Computed values

Within LDA against the same mixture relaxed again, TiV3O (space group No. 129) (compare: mixture) is found to have an E(compound) − E(competing-phase mixture) in DFT-LDA of 2 meV/atom.

Within LDA against the same mixture, LiGa2 (space group No. 194) (compare: mixture) is found to have an E(compound) − E(competing-phase mixture) in DFT-LDA of 0.0 meV/atom.

L21 DyCu2In (compare: mixture) was studied in LDA against the same mixture, where its E(compound) − E(competing-phase mixture) in DFT-LDA equals 26 meV/atom.

Within LDA against the same mixture relaxed again, Li3SnGe2 (space group No. 63) (compare: mixture) is found to have an E(compound) − E(competing-phase mixture) in DFT-LDA of 71 meV/atom.

Zn8Si18O41(BO3)2 (space group No. 5) (compare: mixture) was studied in LDA against the same mixture relaxed again, where its E(compound) − E(competing-phase mixture) in DFT-LDA equals 47 meV/atom.

C14H3F4 (space group No. 174) (compare: mixture) was studied in LDA against the same mixture relaxed again, where its E(compound) − E(competing-phase mixture) in DFT-LDA equals 63 meV/atom.